| Formula | Case | Theory | Remark | ¹⁷O isotropic hfcc [MHz] | ¹⁷O hyperfine principal value (smallest in magnitude) [MHz] | Intermediate-magnitude ¹⁷O A-tensor principal component [MHz] | Principal ¹⁷O HFCC (largest in magnitude) [MHz] |
|---|---|---|---|---|---|---|---|
| InGaZnO4 in the amorphous phase | O atom (neighbours Ga at 1.84 Å (which has 4 O), Ga at 1.89 Å (3 O), Zn at 1.92 Å (5 O); 2.82 Å from the defect) at an O vacancy (charge +1; the missing O was bonded to 1 In and 3 Ga; nearest metals Ga at 2.0 Å, Ga at 2.3 Å, Ga at 2.4 Å, In at 2.5 Å and Ga at 3.7 Å) | LAK on r²SCAN geometries | not checked against measurements; a learned potential made the glass; it may ionize in a larger cell; this form is never the stable one in HSE06 | -63.3 | -55.7 | -55.8 | -78.6 |
| amorphous gallium zinc oxide with an atomic Ga:Zn ratio of 5:1 | O atom (neighbours Ga at 1.83 Å (which has 3 O), Zn at 1.93 Å (4 O), Ga at 1.95 Å (6 O); 2.91 Å from the defect) at an O vacancy holding one H (charge 0; as H on metal; the missing O was bonded to 3 Ga; nearest metals Ga at 1.9 Å, Ga at 1.9 Å, Ga at 2.0 Å, Ga at 3.6 Å and Zn at 3.7 Å) | r2SCAN meta-GGA | not checked against measurements; a learned potential made the glass; this form is never the stable one in HSE06 | -107 | -82.0 | -82.0 | -158 |
| amorphous indium zinc oxide with an atomic In:Zn ratio of 1:3 | O atom (neighbours Zn at 1.86 Å (which has 4 O), Zn at 1.88 Å (3 O), Zn at 1.94 Å (4 O); 3.07 Å from the defect) at an O vacancy (charge +1; the missing O was bonded to 4 Zn; nearest metals Zn at 1.7 Å, Zn at 2.0 Å, Zn at 2.4 Å, Zn at 2.5 Å and Zn at 3.4 Å) | r2SCAN meta-GGA | not checked against measurements; a learned potential made the glass; this form is never the stable one in HSE06 | -44.5 | -33.1 | -33.5 | -67.0 |
| amorphous In-Ga-Zn oxide (In:Ga:Zn = 1:3:6) | O atom (neighbours Zn at 1.88 Å (which has 3 O), Zn at 1.96 Å (4 O), Zn at 2.03 Å (4 O), Zn at 2.08 Å (4 O); 2.53 Å from the defect) with the most spin in its sphere at interstitial H (charge 0; as H on metal; nearest metals Zn at 1.7 Å, Zn at 1.7 Å, Zn at 2.8 Å, Zn at 3.0 Å and Zn at 3.1 Å) | HSE06 on r²SCAN geometries | a learned potential made the glass; the structure isn't a minimum in HSE06; this form is never the stable one in HSE06 | -19.0 | 37.0 | 38.0 | -131 |
| amorphous indium gallium oxide with an atomic In:Ga ratio of 1:1 | O atom (neighbours Ga at 1.83 Å (which has 3 O), In at 2.14 Å (5 O), In at 2.21 Å (6 O); 2.89 Å from the defect) at an O vacancy (charge +1; the missing O was bonded to 3 Ga; nearest metals Ga at 1.9 Å, Ga at 2.1 Å, Ga at 2.3 Å, Ga at 3.3 Å and In at 3.4 Å) | r2SCAN meta-GGA | not checked against measurements; a learned potential made the glass; the structure isn't a minimum in HSE06; it may ionize in a larger cell; this form is never the stable one in HSE06 | -49.1 | -40.7 | -41.3 | -65.4 |
| amorphous In-Ga-Zn oxide (In:Ga:Zn = 2:1:1) | O atom (neighbours Ga at 1.81 Å (which has 3 O), In at 2.11 Å (5 O), In at 2.16 Å (7 O); 2.25 Å from the defect) at an O vacancy holding one H (charge 0; as H on metal; the missing O was bonded to 3 In and 1 Ga; nearest metals In at 1.8 Å, In at 2.4 Å, Ga at 2.5 Å, In at 3.5 Å and In at 3.6 Å) | LAK on r²SCAN geometries | not checked against measurements; a learned potential made the glass; this form is never the stable one in HSE06 | -42.7 | -26.7 | -27.2 | -74.2 |
| Ga2O3 in the amorphous phase | O atom (neighbours Ga at 1.83 Å (which has 4 O), Ga at 2.05 Å (6 O), Ga at 2.08 Å (4 O), Ga at 2.14 Å (5 O); 2.99 Å from the defect) at an O vacancy (charge +1; the missing O was bonded to 3 Ga; nearest metals Ga at 1.9 Å, Ga at 2.3 Å, Ga at 2.9 Å, Ga at 3.2 Å and Ga at 3.5 Å) | r2SCAN meta-GGA | not checked against measurements; a learned potential made the glass; this form is never the stable one in HSE06 | -60.4 | -51.6 | -51.7 | -77.8 |
| amorphous Ga-Zn oxide (Ga:Zn = 1:1) | O atom (neighbours Ga at 1.83 Å (which has 4 O), Ga at 1.86 Å (4 O), Zn at 2.06 Å (4 O); 2.62 Å from the defect) at interstitial H (charge 0; as H on metal; nearest metals Zn at 1.7 Å, Zn at 2.0 Å, Ga at 3.0 Å, Ga at 3.1 Å and Ga at 3.1 Å) | LAK on r²SCAN geometries | a learned potential made the glass; this form is never the stable one in HSE06 | -35.5 | -20.1 | -20.2 | -66.2 |
| amorphous indium gallium zinc oxide with an atomic ratio of In:Ga:Zn = 4:1:1 | O atom (neighbours Zn at 1.95 Å (which has 4 O), Zn at 1.99 Å (5 O), Zn at 2.13 Å (4 O), In at 2.14 Å (3 O); 3.32 Å from the defect) at an O vacancy holding one H (charge 0; as H on metal; the missing O was bonded to 1 In and 2 Ga; nearest metals In at 1.9 Å, Zn at 2.0 Å, In at 2.4 Å, In at 2.5 Å and Ga at 3.4 Å) | HSE06 on r²SCAN geometries | not checked against measurements; a learned potential made the glass; the structure isn't a minimum in HSE06; this form is never the stable one in HSE06 | -31.9 | -20.6 | -20.9 | -54.2 |
| amorphous gallium zinc oxide with an atomic Ga:Zn ratio of 1:5 | O atom (neighbours Ga at 1.85 Å (which has 4 O), Zn at 1.90 Å (3 O), Zn at 1.98 Å (4 O); 3.45 Å from the defect) at an O vacancy holding one H (charge 0; as H on metal; the missing O was bonded to 4 Zn; nearest metals Zn at 1.9 Å, Zn at 1.9 Å, Zn at 1.9 Å, Zn at 2.7 Å and Zn at 2.9 Å) | LAK on r²SCAN geometries | not checked against measurements; a learned potential made the glass; it may ionize in a larger cell; this form is never the stable one in HSE06 | -62.3 | -50.3 | -50.5 | -86.2 |
| amorphous In-Zn oxide (In:Zn = 1:2) | O atom (neighbours Zn at 1.97 Å (which has 4 O), Zn at 2.01 Å (3 O), In at 2.21 Å (5 O), In at 2.27 Å (6 O); 3.26 Å from the defect) at an O vacancy (charge +1; the missing O was bonded to 3 Zn; nearest metals Zn at 1.7 Å, Zn at 1.8 Å, Zn at 2.1 Å, Zn at 2.9 Å and Zn at 3.2 Å) | r2SCAN meta-GGA | not checked against measurements; a learned potential made the glass; it may ionize in a larger cell; this form is never the stable one in HSE06 | -52.9 | -44.6 | -44.8 | -69.3 |
| amorphous In-Zn oxide (In:Zn = 1:1) | O atom (neighbours Zn at 1.94 Å (which has 4 O), Zn at 1.96 Å (4 O), Zn at 2.04 Å (4 O), Zn at 2.05 Å (4 O); H at 2.23 Å; 2.23 Å from the defect) at interstitial H (charge 0; as H on metal; nearest metals Zn at 1.7 Å, In at 2.1 Å, Zn at 2.4 Å, Zn at 2.9 Å and In at 3.0 Å) | r2SCAN meta-GGA | a learned potential made the glass; the structure isn't a minimum in HSE06; this form is never the stable one in HSE06 | -48.6 | -26.1 | -26.3 | -93.3 |
| amorphous indium gallium zinc oxide with an atomic ratio of In:Ga:Zn = 4:2:3 | O atom (neighbours Ga at 1.85 Å (which has 3 O), Zn at 2.03 Å (5 O), Zn at 2.07 Å (4 O), Zn at 2.22 Å (5 O); 3.2 Å from the defect) at an O vacancy (charge +1; the missing O was bonded to 1 In, 1 Ga and 2 Zn; nearest metals Ga at 1.9 Å, Zn at 2.2 Å, Zn at 2.2 Å, In at 2.9 Å and Ga at 3.2 Å) | r2SCAN meta-GGA | not checked against measurements; a learned potential made the glass; this form is never the stable one in HSE06 | -35.2 | -19.3 | -19.5 | -66.9 |
| amorphous In-Ga-Zn oxide (In:Ga:Zn = 3:1:1) | O atom (neighbours In at 2.14 Å (which has 5 O), In at 2.22 Å (5 O), In at 2.32 Å (4 O), In at 2.33 Å (6 O); 2.74 Å from the defect) at an O vacancy (charge +1; the missing O was bonded to 1 In and 3 Zn; nearest metals In at 2.1 Å, Zn at 2.2 Å, Zn at 2.5 Å, Zn at 2.7 Å and Zn at 3.3 Å) | HSE06 on r²SCAN geometries | not checked against measurements; a learned potential made the glass; it may ionize in a larger cell; this form is never the stable one in HSE06 | -125 | -117 | -117 | -142 |
| amorphous In-Ga-Zn oxide (In:Ga:Zn = 1:1:4) | O atom (neighbours Ga at 1.86 Å (which has 3 O), Zn at 1.95 Å (4 O), Zn at 1.95 Å (4 O); 3.2 Å from the defect) at an O vacancy (charge +1; the missing O was bonded to 1 In, 1 Ga and 2 Zn; nearest metals Ga at 1.8 Å, Zn at 2.0 Å, In at 2.5 Å, Zn at 2.6 Å and Ga at 3.2 Å) | LAK on r²SCAN geometries | not checked against measurements; a learned potential made the glass; this form is never the stable one in HSE06 | -46.5 | -34.6 | -34.9 | -69.9 |
| amorphous indium gallium zinc oxide with an atomic ratio of In:Ga:Zn = 2:3:1 | O atom (neighbours Ga at 1.86 Å (which has 4 O), Ga at 1.91 Å (3 O), In at 2.13 Å (5 O); 2.87 Å from the defect) at an O vacancy (charge +1; the missing O was bonded to 2 Ga and 1 Zn; nearest metals Ga at 1.8 Å, Zn at 2.0 Å, In at 2.5 Å, Ga at 3.0 Å and Zn at 3.2 Å) | HSE06 on r²SCAN geometries | not checked against measurements; a learned potential made the glass; it may ionize in a larger cell; this form is never the stable one in HSE06 | -104 | -95.0 | -96.0 | -121 |
| amorphous indium gallium oxide with an atomic In:Ga ratio of 1:5 | O atom (neighbours Ga at 1.85 Å (which has 4 O), Ga at 1.88 Å (4 O), In at 2.12 Å (6 O); 2.48 Å from the defect) at an O vacancy (charge +1; the missing O was bonded to 1 In and 2 Ga; nearest metals In at 2.0 Å, Ga at 2.0 Å, Ga at 3.1 Å, Ga at 3.1 Å and Ga at 3.5 Å) | HSE06 on r²SCAN geometries | not checked against measurements; a learned potential made the glass; this form is never the stable one in HSE06 | -43.9 | -35.5 | -35.6 | -60.6 |
| amorphous indium gallium zinc oxide with an atomic ratio of In:Ga:Zn = 1:3:2 | O atom (neighbours Ga at 1.86 Å (which has 4 O), Zn at 1.94 Å (4 O), Zn at 1.94 Å (4 O), In at 2.40 Å (4 O); 3.03 Å from the defect) at an O vacancy (charge +1; the missing O was bonded to 2 In and 1 Ga; nearest metals In at 1.6 Å, In at 2.3 Å, Ga at 2.8 Å, Zn at 3.3 Å and Ga at 3.4 Å) | r2SCAN meta-GGA | not checked against measurements; a learned potential made the glass; this form is never the stable one in HSE06 | -46.6 | -36.4 | -36.5 | -66.7 |
| amorphous indium gallium zinc oxide with an atomic ratio of In:Ga:Zn = 1:4:1 | O atom (neighbours Ga at 1.83 Å (which has 3 O), Ga at 1.86 Å (4 O), Zn at 1.99 Å (4 O); 2.99 Å from the defect) at an O vacancy (charge +1; the missing O was bonded to 3 Ga; nearest metals Ga at 1.8 Å, Ga at 2.4 Å, Ga at 2.8 Å, Ga at 2.9 Å and Ga at 3.1 Å) | r2SCAN meta-GGA | not checked against measurements; a learned potential made the glass; this form is never the stable one in HSE06 | -48.4 | -36.5 | -37.3 | -71.4 |
| amorphous indium zinc oxide with an atomic In:Zn ratio of 5:1 | O atom (neighbours In at 2.13 Å (which has 4 O), In at 2.13 Å (5 O), In at 2.30 Å (4 O), In at 2.45 Å (6 O); 2.48 Å from the defect) at an O vacancy (charge +1; the missing O was bonded to 3 In and 1 Zn; nearest metals In at 1.7 Å, Zn at 2.4 Å, In at 2.7 Å, In at 2.9 Å and In at 2.9 Å) | LAK on r²SCAN geometries | not checked against measurements; a learned potential made the glass; it may ionize in a larger cell; this form is never the stable one in HSE06 | -109 | -100 | -100 | -129 |
| In2O3 in the amorphous phase | O atom (neighbours In at 2.08 Å (which has 4 O), In at 2.16 Å (4 O), In at 2.31 Å (7 O), In at 2.34 Å (5 O); 2.4 Å from the defect) at an O vacancy (charge +1; the missing O was bonded to 3 In; nearest metals In at 2.0 Å, In at 2.1 Å, In at 2.5 Å, In at 3.4 Å and In at 3.7 Å) | r2SCAN meta-GGA | not checked against measurements; a learned potential made the glass; this form is never the stable one in HSE06 | -43.4 | -31.7 | -31.9 | -66.7 |
| amorphous indium gallium zinc oxide with an atomic ratio of In:Ga:Zn = 1:1:2 | O atom (neighbours Ga at 1.81 Å (which has 3 O), Zn at 1.94 Å (4 O), Zn at 1.96 Å (4 O); 3.23 Å from the defect) at an O vacancy (charge +1; the missing O was bonded to 1 In, 1 Ga and 2 Zn; nearest metals Ga at 1.9 Å, Zn at 1.9 Å, In at 2.1 Å, Zn at 2.4 Å and In at 3.3 Å) | r2SCAN meta-GGA | not checked against measurements; a learned potential made the glass; it may ionize in a larger cell; this form is never the stable one in HSE06 | -25.3 | -12.4 | -12.7 | -50.8 |
| amorphous Ga-Zn oxide (Ga:Zn = 1:2) | O atom (neighbours Ga at 1.87 Å (which has 3 O), Zn at 1.94 Å (5 O), Zn at 2.02 Å (4 O), Zn at 2.32 Å (4 O); 2.11 Å from the defect) at an O vacancy holding one H (charge 0; as H on metal; the missing O was bonded to 1 Ga and 2 Zn; nearest metals Zn at 1.4 Å, Zn at 2.0 Å, Ga at 2.6 Å, Ga at 3.2 Å and Zn at 3.5 Å) | HSE06 on r²SCAN geometries | not checked against measurements; a learned potential made the glass; this form is never the stable one in HSE06 | -24.9 | -11.6 | -12.0 | -51.1 |
| amorphous indium gallium oxide with an atomic In:Ga ratio of 2:1 | O atom (neighbours Ga at 1.84 Å (which has 4 O), In at 2.20 Å (5 O), In at 2.54 Å (6 O), In at 2.59 Å (5 O); 2.28 Å from the defect) at an O vacancy (charge +1; the missing O was bonded to 3 In and 1 Ga; nearest metals In at 1.9 Å, In at 2.1 Å, Ga at 2.2 Å, In at 2.7 Å and Ga at 3.3 Å) | LAK on r²SCAN geometries | not checked against measurements; a learned potential made the glass; this form is never the stable one in HSE06 | -46.7 | -36.6 | -36.9 | -66.5 |
| amorphous In-Ga-Zn oxide (In:Ga:Zn = 1:2:1) | O atom (neighbours Ga at 1.94 Å (which has 5 O), Zn at 2.02 Å (4 O), Ga at 2.03 Å (4 O), In at 2.31 Å (4 O); 1.83 Å from the defect) at an O vacancy holding one H (charge 0; as H on metal; the missing O was bonded to 1 In and 2 Ga; nearest metals In at 1.5 Å, Ga at 1.8 Å, Zn at 2.3 Å, Ga at 2.8 Å and Zn at 3.7 Å) | HSE06 on r²SCAN geometries | not checked against measurements; a learned potential made the glass; this form is never the stable one in HSE06 | -41.9 | -28.1 | -28.3 | -69.4 |